First-principles data

With GW (G0W0@PBE), we obtain for PbSi5C6 [P31m] a calculated band-gap energy of 2.73 eV.

With HSE06@PBE, we obtain for InGa3Al2N6 [R3] (-1.5% biaxial strain in the (0001) plane) a calculated band-gap energy of 3.43 eV.